Calculated properties

According to DFT-r2SCAN, Sc3Cu8In in P3m1 has an imaginary part of the interband dielectric function at 0.5 eV of 119, an imaginary part of the interband dielectric function at 0.75 eV of 67, an imaginary part of the interband dielectric function at 1 eV of 41, an imaginary part of the interband dielectric function at 1.25 eV of 34, an imaginary part of the interband dielectric function at 1.5 eV of 26 and an imaginary part of the interband dielectric function at 2 eV of 18.

At the r2SCAN+rVV10 level, Sc5GeTe5 in #12 shows an imaginary part of the interband dielectric function at 3 eV of 10 and an imaginary part of the interband dielectric function at 5 eV of 7.3.

At the DFT-r2SCAN level, Y4As3Se in I4/mmm shows an imaginary part of the interband dielectric function at 3 eV of 8.5 and an imaginary part of the interband dielectric function at 5 eV of 8.8.

According to DFT-r2SCAN, Sc6In2B in #225 has an imaginary part of the interband dielectric function at 0.5 eV of 38, an imaginary part of the interband dielectric function at 0.75 eV of 19, an imaginary part of the interband dielectric function at 1 eV of 28, an imaginary part of the interband dielectric function at 1.25 eV of 28, an imaginary part of the interband dielectric function at 1.5 eV of 25 and an imaginary part of the interband dielectric function at 2 eV of 14.

At the r2SCAN+rVV10 level, La4ON2 in #166 shows an imaginary part of the interband dielectric function at 0.5 eV of 44, an imaginary part of the interband dielectric function at 0.75 eV of 43, an imaginary part of the interband dielectric function at 1 eV of 25, an imaginary part of the interband dielectric function at 1.25 eV of 17, an imaginary part of the interband dielectric function at 1.5 eV of 8.5 and an imaginary part of the interband dielectric function at 2 eV of 4.0.

At the DFT-r2SCAN level, MnCo2ZnN in #123 shows an imaginary part of the interband dielectric function at 3 eV of 13 and an imaginary part of the interband dielectric function at 5 eV of 9.2.

At the DFT-r2SCAN level, Sc6Ag5Bi in #71 shows an imaginary part of the interband dielectric function at 0.5 eV of 61, an imaginary part of the interband dielectric function at 0.75 eV of 25, an imaginary part of the interband dielectric function at 1 eV of 17, an imaginary part of the interband dielectric function at 1.25 eV of 17, an imaginary part of the interband dielectric function at 1.5 eV of 15 and an imaginary part of the interband dielectric function at 2 eV of 11.

According to r2SCAN+rVV10, Ba2Ag4SnSb3 in P-4m2 has an imaginary part of the interband dielectric function at 3 eV of 14 and an imaginary part of the interband dielectric function at 5 eV of 6.9.

At the DFT-r2SCAN level, Pd5AgSb in #123 shows an imaginary part of the interband dielectric function at 0.5 eV of 45, an imaginary part of the interband dielectric function at 0.75 eV of 31, an imaginary part of the interband dielectric function at 1 eV of 32, an imaginary part of the interband dielectric function at 1.25 eV of 24, an imaginary part of the interband dielectric function at 1.5 eV of 21 and an imaginary part of the interband dielectric function at 2 eV of 16.

According to DFT-r2SCAN, CaRh2Sn2 in P4/nmm has an imaginary part of the interband dielectric function at 0.5 eV of 99, an imaginary part of the interband dielectric function at 0.75 eV of 50, an imaginary part of the interband dielectric function at 1 eV of 38, an imaginary part of the interband dielectric function at 1.25 eV of 28, an imaginary part of the interband dielectric function at 1.5 eV of 21 and an imaginary part of the interband dielectric function at 2 eV of 11.

According to DFT-r2SCAN, Y3RuAl3Sn2 in #189 has an imaginary part of the interband dielectric function at 0.5 eV of 23, an imaginary part of the interband dielectric function at 0.75 eV of 24, an imaginary part of the interband dielectric function at 1 eV of 26, an imaginary part of the interband dielectric function at 1.25 eV of 20, an imaginary part of the interband dielectric function at 1.5 eV of 20 and an imaginary part of the interband dielectric function at 2 eV of 17.

According to DFT-r2SCAN, Ca2Cu4AuAs3 in P-4m2 has an imaginary part of the interband dielectric function at 3 eV of 12 and an imaginary part of the interband dielectric function at 5 eV of 6.8.

According to DFT-r2SCAN, LaYNi2Si2 in #164 has an imaginary part of the interband dielectric function at 0.5 eV of 47, an imaginary part of the interband dielectric function at 0.75 eV of 56, an imaginary part of the interband dielectric function at 1 eV of 37, an imaginary part of the interband dielectric function at 1.25 eV of 20, an imaginary part of the interband dielectric function at 1.5 eV of 16 and an imaginary part of the interband dielectric function at 2 eV of 10.

According to DFT-r2SCAN, Zr4NbNi4P4 in #87 has an imaginary part of the interband dielectric function at 3 eV of 14 and an imaginary part of the interband dielectric function at 5 eV of 11.

At the DFT-r2SCAN level, ZrTaSb in #139 shows an imaginary part of the interband dielectric function at 0.5 eV of 39, an imaginary part of the interband dielectric function at 0.75 eV of 29, an imaginary part of the interband dielectric function at 1 eV of 34, an imaginary part of the interband dielectric function at 1.25 eV of 28, an imaginary part of the interband dielectric function at 1.5 eV of 23 and an imaginary part of the interband dielectric function at 2 eV of 25.

At the DFT-r2SCAN level, Ta2Mn3Al in #194 shows an imaginary part of the interband dielectric function at 0.5 eV of 77, an imaginary part of the interband dielectric function at 0.75 eV of 56, an imaginary part of the interband dielectric function at 1 eV of 44, an imaginary part of the interband dielectric function at 1.25 eV of 37, an imaginary part of the interband dielectric function at 1.5 eV of 34 and an imaginary part of the interband dielectric function at 2 eV of 28.

At the DFT-r2SCAN level, ThMn2Ge2 in #139 shows an imaginary part of the interband dielectric function at 3 eV of 14 and an imaginary part of the interband dielectric function at 5 eV of 11.

According to DFT-r2SCAN, RhPd5Sn2 in #55 has an imaginary part of the interband dielectric function at 3 eV of 14 and an imaginary part of the interband dielectric function at 5 eV of 5.6.

At the DFT-r2SCAN level, Ni2InP in Pmmn shows an imaginary part of the interband dielectric function at 0.5 eV of 41, an imaginary part of the interband dielectric function at 0.75 eV of 46, an imaginary part of the interband dielectric function at 1 eV of 32, an imaginary part of the interband dielectric function at 1.25 eV of 20, an imaginary part of the interband dielectric function at 1.5 eV of 18 and an imaginary part of the interband dielectric function at 2 eV of 20.

According to DFT-r2SCAN, Mg5In in #8 has an imaginary part of the interband dielectric function at 0.5 eV of 148, an imaginary part of the interband dielectric function at 0.75 eV of 150, an imaginary part of the interband dielectric function at 1 eV of 73, an imaginary part of the interband dielectric function at 1.25 eV of 43, an imaginary part of the interband dielectric function at 1.5 eV of 27 and an imaginary part of the interband dielectric function at 2 eV of 11.

According to DFT-r2SCAN, Zr2NbGe6 in #21 has an imaginary part of the interband dielectric function at 0.5 eV of 43, an imaginary part of the interband dielectric function at 0.75 eV of 32, an imaginary part of the interband dielectric function at 1 eV of 32, an imaginary part of the interband dielectric function at 1.25 eV of 30, an imaginary part of the interband dielectric function at 1.5 eV of 31 and an imaginary part of the interband dielectric function at 2 eV of 27.

At the DFT-r2SCAN level, Y5Sc3Se8 in #166 shows an imaginary part of the interband dielectric function at 3 eV of 1.1 and an imaginary part of the interband dielectric function at 5 eV of 6.7.

According to DFT-r2SCAN, CaNiGe3 in #107 has an imaginary part of the interband dielectric function at 3 eV of 16 and an imaginary part of the interband dielectric function at 5 eV of 8.7.

According to DFT-r2SCAN, 4H hexagonal Ag has an imaginary part of the interband dielectric function at 0.5 eV of 0.80, an imaginary part of the interband dielectric function at 0.75 eV of 1.3, an imaginary part of the interband dielectric function at 1 eV of 1.7, an imaginary part of the interband dielectric function at 1.25 eV of 6.1, an imaginary part of the interband dielectric function at 1.5 eV of 2.4 and an imaginary part of the interband dielectric function at 2 eV of 1.1.

At the DFT-r2SCAN level, VNiZn2 in #99 shows an imaginary part of the interband dielectric function at 3 eV of 21 and an imaginary part of the interband dielectric function at 5 eV of 10.

At the r2SCAN+rVV10 level, Ba3La3MgSe8 in #166 shows an imaginary part of the interband dielectric function at 3 eV of 1.3 and an imaginary part of the interband dielectric function at 5 eV of 6.0.

At the DFT-r2SCAN level, Nb2GaN in #194 shows an imaginary part of the interband dielectric function at 0.5 eV of 24, an imaginary part of the interband dielectric function at 0.75 eV of 34, an imaginary part of the interband dielectric function at 1 eV of 26, an imaginary part of the interband dielectric function at 1.25 eV of 26, an imaginary part of the interband dielectric function at 1.5 eV of 24 and an imaginary part of the interband dielectric function at 2 eV of 33.

According to DFT-r2SCAN, Hf2WIn in #123 has an imaginary part of the interband dielectric function at 0.5 eV of 13, an imaginary part of the interband dielectric function at 0.75 eV of 28, an imaginary part of the interband dielectric function at 1 eV of 15, an imaginary part of the interband dielectric function at 1.25 eV of 15, an imaginary part of the interband dielectric function at 1.5 eV of 19 and an imaginary part of the interband dielectric function at 2 eV of 19.

According to DFT-r2SCAN, NdNi2P2 in #139 has an imaginary part of the interband dielectric function at 0.5 eV of 19, an imaginary part of the interband dielectric function at 0.75 eV of 30, an imaginary part of the interband dielectric function at 1 eV of 33, an imaginary part of the interband dielectric function at 1.25 eV of 25, an imaginary part of the interband dielectric function at 1.5 eV of 19 and an imaginary part of the interband dielectric function at 2 eV of 15.

At the r2SCAN+rVV10 level, La4SbAsS2 in #10 shows an imaginary part of the interband dielectric function at 0.5 eV of 18, an imaginary part of the interband dielectric function at 0.75 eV of 6.3, an imaginary part of the interband dielectric function at 1 eV of 3.2, an imaginary part of the interband dielectric function at 1.25 eV of 1.7, an imaginary part of the interband dielectric function at 1.5 eV of 1.2 and an imaginary part of the interband dielectric function at 2 eV of 4.2.

According to DFT-r2SCAN, LaCu2SnN in #63 has an imaginary part of the interband dielectric function at 0.5 eV of 27, an imaginary part of the interband dielectric function at 0.75 eV of 23, an imaginary part of the interband dielectric function at 1 eV of 20, an imaginary part of the interband dielectric function at 1.25 eV of 14, an imaginary part of the interband dielectric function at 1.5 eV of 11 and an imaginary part of the interband dielectric function at 2 eV of 14.

At the DFT-r2SCAN level, Sc2AgAl in #123 shows an imaginary part of the interband dielectric function at 0.5 eV of 26, an imaginary part of the interband dielectric function at 0.75 eV of 28, an imaginary part of the interband dielectric function at 1 eV of 29, an imaginary part of the interband dielectric function at 1.25 eV of 25, an imaginary part of the interband dielectric function at 1.5 eV of 26 and an imaginary part of the interband dielectric function at 2 eV of 17.